Formula & Symmetry & Theory & Remark & Energy relative to the composition-weighted average of PdAl and PdGa in their Pm-3m forms [meV per atom] \\
\hline
ordered PdAl0.25Ga0.75 & Im-3m & r²SCAN+rVV10 & doubtful & 7.166 \\